{"formula": "cubic diamond (carbon)", "case": "substitutional Be impurity neighboring a substitutional S impurity, charge -1, spin 1/2, about Cs symmetry, nucleus: C with 3 C at 1.50 to 1.54 Å and 1 S at 1.78 Å, 1.78 Å from the atom with the most spin", "xc": "r2SCAN on HSE06 geometries", "remark": "in a test radical the isotropic part was over 25% off the all-electron value", "isotropic ¹³C hyperfine coupling constant [MHz]": 158, "dipolar ¹³C hyperfine coupling constant T (A∥ = a_iso + 2T) [MHz]": 8.92}
{"formula": "4H-silicon carbide", "case": "substitutional Mg on the Si site neighboring F in an interstitial position, 4H polytype, charge +1, spin 1, on the quasi-cubic site of Si, about Cs symmetry, nucleus: C with 3 Si at 1.83 to 1.85 Å and 1 Mg at 2.03 Å, 3.59 Å from the atom with the most spin", "xc": "PBEsol on HSE06 geometries", "isotropic ¹³C hyperfine coupling constant [MHz]": 7.61, "dipolar ¹³C hyperfine coupling constant T (A∥ = a_iso + 2T) [MHz]": 11.2, "N↑ − N↓ in the atom's Voronoi cell [electrons]": 0.237}